Computed values

r2SCAN (on a learned potential's structures, which DFT didn't relax again where its forces were small, with any size correction from that potential's own relaxations) run on Bi2MgO6 in P42/mnm, ion: O, by: vacancy, charge: 0, directions: 1 (remark: here with no correction for the supercell's size) finished: E_m(V_O) for the lowest-barrier path in a neutral cell = 1.33 eV